According to PBE, Ag8KY (space group C2/m) has an avg. NN distance at the K site (20 neighbors) of 3.758 angstrom.